{"formula": "MnPdP", "sg": "P4/nmm", "case": "(100) surface, 9.1 Å film", "xc": "HSE", "magnetic moment [μB per atom]": 1.09}